GGA-PBEsol run on W2MoGe6 (C222) finished: E_form = 0.0 eV atom⁻¹